First-principles data

## KNbH2Cl8 (P-1, No. 2)
r²SCAN+rVV10 shifted to the HSE06 gap results
refractive index at long wavelengths: 1.91
electronic permittivity: 3.63
refractive index at 589 nm: 2.00
birefringence at long wavelengths: 0.096
birefringence at 589 nm: 0.113
Abbe number: 11

## NiPdO3 (C2/c)
r²SCAN+U shifted to the HSE06 gap results
refractive index at long wavelengths: 2.93
electronic permittivity: 8.58
refractive index at 589 nm: 3.36
birefringence at long wavelengths: 0.171
birefringence at 589 nm: 0.116
onset of direct absorption at 1 per μm: 1.82 eV

## BaEu2(PO4)2 (R-3m, No. 166)
r²SCAN shifted to the HSE06 gap results
refractive index at long wavelengths: 1.79
electronic permittivity: 3.20
refractive index at 589 nm: 1.82
birefringence at long wavelengths: 0.017
birefringence at 589 nm: 0.024
Abbe number: 33

## Cs2EuAt4 (I4/mmm)
r²SCAN+rVV10 shifted to the HSE06 gap results
refractive index at long wavelengths: 1.78
electronic permittivity: 3.16
refractive index at 589 nm: 1.82
birefringence at long wavelengths: 0.002
birefringence at 589 nm: 0.003
Abbe number: 22

## C9H9Br2CuN2 (C2/m, No. 12)
r²SCAN+rVV10 shifted to the HSE06 gap results
refractive index at long wavelengths: 2.27
electronic permittivity: 5.15
refractive index at 589 nm: 1.47
birefringence at long wavelengths: 0.587
birefringence at 589 nm: 0.896
onset of direct absorption at 1 per μm: 1.27 eV

## CsTl2F7 (Cmmm)
r²SCAN shifted to the HSE06 gap results
refractive index at long wavelengths: 1.62
electronic permittivity: 2.61
refractive index at 589 nm: 1.64
birefringence at long wavelengths: 0.024
birefringence at 589 nm: 0.028
Abbe number: 34

## Rb2Ag2SrBr6 (C2/m, No. 12)
r²SCAN+rVV10 shifted to the HSE06 gap results
refractive index at long wavelengths: 1.76
electronic permittivity: 3.10
refractive index at 589 nm: 1.80
birefringence at long wavelengths: 0.066
birefringence at 589 nm: 0.072
Abbe number: 27

## α-MoCl2
r²SCAN+U+rVV10 shifted to the HSE06 gap results
refractive index at long wavelengths: 2.39
electronic permittivity: 5.73
refractive index at 589 nm: 2.56
birefringence at long wavelengths: 0.058
birefringence at 589 nm: 0.078
Abbe number: 11